The (11-20) surface of BaTlAs [P3m1] (6.9 Å film) was studied in HISS+SOC (remark: doubtful: it includes the strain energy of another functional's geometry), where its γ$_{surf}$ equals 0.5 J/m2.